According to LDA, trigonal GeZn<sub>3</sub>O<sub>4</sub> (No. 156) (remark: doubtful: it includes the strain energy of another functional's geometry) has a formation energy from the elements of -1.47 eV atom⁻¹.
According to PBEsol, orthorhombic Ge<sub>3</sub>Si<sub>5</sub> (No. 25) ((001) in-plane biaxial strain of +1%) has a lowest ω<sub>opt</sub>(Γ) (< 0 if imaginary) of 78.58 1/cm.
According to LDA, orthorhombic hafnium silicate (HfSiO<sub>4</sub>) (No. 69) ((100) in-plane biaxial strain of +2.4%) (remark: doubtful) has a directional harmonic mean hole mass ⟨1/m<sub>h</sub>*⟩⁻¹ of 1.545 m_0.
According to PBEsol, a 2D form of hafnium nitride iodide (HfNI) (biaxial in-plane strain ε = +1%) (remark: without LO-TO splitting) has a maximum zone-center phonon frequency (no LO-TO splitting) of 651 1/cm.
Experimentally, Si3N4 (P63/m) has a density of 3.2 g/cm³ (ceramic, hot-pressed, >95% Si3N4). According to PBE, willemite-II Si3N4 (I-43d) has a unit-cell edge length a of 6.490 Å, a volumetric mass density of 3.408 g cm⁻³, a mean nearest-neighbour (NN) spacing of 1.756 Å, a d<sub>min</sub>(N–first shell) of 1.756 Å and a distance from nitrogen to the furthest atom in its first coordination sphere of 1.756 Å.
At the r²SCAN level, monoclinic Nb<sub>2</sub>AsP (No. 7) (-1.5% axial strain along [100] at fixed cross-section) shows a strain energy per atom of 5.228 meV atom⁻¹ and a uniaxial stress (tension positive) of -6.498 GPa.
At the HSE06@PBE level, rhombohedral NbLi<sub>2</sub>AsO<sub>6</sub> (No. 146) (+3% [0001] uniaxial strain) shows a calculated band gap E<sub>g</sub> of 4.76 eV.
According to PBE, tetragonal SnTiPb<sub>2</sub>O<sub>6</sub> (No. 123) has a calculated min. direct gap of 1.837 eV.
As measured, WO3 (monoclinic, P21/c) has a formation enthalpy of -842.7 kJ/mol (298 K). At the r²SCAN level, WO3 (P-421m) shows a formation energy from the elements of -2.31 eV atom⁻¹.
According to revTPSS, tetragonal Cd<sub>2</sub>Zr (No. 139) has a density of electronic states g(E) within roughly 0.2 eV on either side of the Fermi level of 0.629 states/eV per atom and an average electron speed at the Fermi level of 5.465 10⁵ m/s.
At the PBEsol level, Ta2Si (I4/mcm) (+1% biaxial strain in the (001) plane) shows a density of electronic states g(E) within roughly 0.2 eV on either side of the Fermi level of 0.563 states/eV per atom, a strain energy per atom of 3.861 meV atom⁻¹ and a mean in-plane stress σ<sub>∥</sub> (positive = tensile) of 4.077 GPa.
At the LDA level, cubic GePb<sub>7</sub> (No. 215) shows a density of electronic states g(E) within roughly 0.2 eV on either side of the Fermi level of 0.279 states/eV per atom.